Calculated properties

CaIrSn (space group P4/nmm) by r2SCAN+rVV10 => ω_p,a 3.61 eV, ω_p,b 3.61 eV, ω_p,c 2.90 eV, free-carrier plasma frequency along the direction where it is highest 3.61 eV